DFT results

ordered Sc₀.₆₂₅Ga₀.₃₇₅N (P2/m); PBEsol; orientationally averaged effective hole mass (harmonic average): 0.504 mₑ
CdKMg₃P₃ (Pmm2); mBEEF; ΔE_f: -0.64 eV per atom
La₂O₆PbZr (R32); r2SCAN+rVV10; average volume per atom: 17.2 A^3/atom
Al₂Ru (Fddd), ε_biax = -2% in the (001) plane; r2SCAN; maximum first-shell bond length around ruthenium: 2.661 Å; (001) out-of-plane strain: 0.988 %
Co₂La₆Pd (P-31m), P-31m site ordering, fraction of unlike pairs = 67%; BEEF-vdW; average volume per atom: 32.4 A^3/atom
1T-Te₂Ti, +1% strain along the [11-20] axis, no transverse cell relaxation; TASK; mean density of states in a window of roughly ±0.2 eV centred on E_F: 0.353 states/eV per atom; average v_F: 3.838 10⁵ m/s
SrIr2B2 (Fddd); SCAN (remark: doubtful: it includes the strain energy of another functional's geometry); ΔE_f: -0.70 eV per atom
ScTaZr₆ (P-6m2); PET-OMat-S (machine-learned potential); frequency of the lowest Γ-point optical mode (negative values denote imaginary frequencies): 60.10 1/cm
V2CrC2 (Cmc21); r2SCAN; calculated energy band gap: 0.00 eV
TiSi (Cmmm), +1% uniaxial strain along [001]; SG4; average volume per atom: 14.1 A^3/atom
MoTa₄Ti (F-43m); PET-OMat-S (machine-learned potential); arithmetic mean of the Voigt and Reuss shear moduli: 57.19 GPa; E_Hill: 154.4 GPa; single-crystal elastic constant C11: 235.4 GPa; single-crystal elastic constant C12: 139.0 GPa; single-crystal elastic constant C44: 64.11 GPa; Poisson's ratio ν_H in the Hill approximation: 0.350
Ba₂CN₂H₂ (P-3m1); HSE06; electron effective mass: 0.95 mₑ
C₃Si (Pmma), ε_biax = +1.5% in the (001) plane; HSE06; calculated energy band gap: 1.68 eV
F₆NbSr (Fm-3m), -1.2% uniaxial strain parallel to [110]; r2SCAN; average volume per atom: 21.2 A^3/atom
CoMoRu (Amm2); r2SCAN; unit-cell parameter a: 4.225 Å; lattice parameter b: 2.670 Å; c: 13.87 Å; D_calc: 10.87 g/cc; mean nearest-neighbour (NN) spacing: 2.567 Å; shortest Mo nearest-neighbour distance: 2.554 Å
Sc3TaCo4 (P4/mmm); OFR2; mean density of states in a window of roughly ±0.2 eV centred on E_F: 0.868 states/eV per atom
Au₂CCa₄NRh₂ (I4/mmm); PBEsol; calculated energy band gap: 0.00 eV
TaMoB (Cmcm); RPA@r2SCAN; ΔE_f: -0.58 eV per atom
Z-phase TaCrN (P4/nmm); PBEsol; bulk elastic modulus: 325 GPa
CaIn₄Nb₂ (I4/mmm); HISS; mean density of states in a window of roughly ±0.2 eV centred on E_F: 0.295 states/eV per atom; arithmetic mean of the Voigt and Reuss shear moduli: 60.77 GPa; E_Hill: 151.1 GPa; single-crystal elastic constant C11: 148.7 GPa; single-crystal elastic constant C12: 86.67 GPa; single-crystal elastic constant C13: 49.01 GPa
Hg₃S₂Se₂Zn (P3m1), -0.5% uniaxial strain parallel to [1-100]; r2SCAN; energy relative to the unstrained structure: 0.053 meV per atom; uniaxial stress (+ tensile, − compressive): -0.180 GPa
PdTi (P4/nmm); AM05 (remark: doubtful: it includes the strain energy of another functional's geometry); ΔE_f: -0.53 eV per atom
AuMg₄PdPt₂ (R-3m); PBEsol; average volume per atom: 15.9 A^3/atom
Ge₄Pb (R-3m); r2SCAN+rVV10; mean density of states in a window of roughly ±0.2 eV centred on E_F: 0.293 states/eV per atom